We ran r2SCAN+rVV10 on an adatom of Au on free-standing monolayer SnS (puckered) (remark: not checked against measurements) and found that its binding energy of the free neutral atom to the sheet (positive if bound) is 1.91 eV.